Heusler LiNi$_2$Ge, element: Ni / r²SCAN, with a core hole / average Ni 2p3/2 binding energy (core-hole method) 852.34 eV / maximum Ni 2p3/2 BE difference between sites 0.00 eV
LaNiGe (space group I4$_1$md), element: Ni / r²SCAN, with a core hole / average Ni 2p3/2 binding energy (core-hole method) 852.19 eV / maximum Ni 2p3/2 BE difference between sites 0.00 eV
Ni2TbSi6 (space group Cmcm), element: Ni / r²SCAN, with a core hole / average Ni 2p3/2 binding energy (core-hole method) 854.42 eV / maximum Ni 2p3/2 BE difference between sites 0.26 eV
L12 Ni$_3$Ge, element: Ni / r²SCAN, with a core hole / average Ni 2p3/2 binding energy (core-hole method) 852.28 eV / maximum Ni 2p3/2 BE difference between sites 0.00 eV
Ca$_3$NiN (space group Cmcm), element: Ni / r²SCAN, with a core hole / average Ni 2p3/2 binding energy (core-hole method) 851.74 eV / maximum Ni 2p3/2 BE difference between sites 0.00 eV
TbNiAl4Ge2 (space group R-3m), element: Ni / r²SCAN, with a core hole / average Ni 2p3/2 binding energy (core-hole method) 853.23 eV / maximum Ni 2p3/2 BE difference between sites 0.00 eV
V$_5$NiGe$_2$ (space group I4/mcm), element: Ni / r²SCAN, with a core hole / average Ni 2p3/2 binding energy (core-hole method) 853.09 eV / maximum Ni 2p3/2 BE difference between sites 0.00 eV
ScNi$_4$In (space group F$\bar{4}$3m), element: Ni / r²SCAN, with a core hole / average Ni 2p3/2 binding energy (core-hole method) 852.32 eV / maximum Ni 2p3/2 BE difference between sites 0.00 eV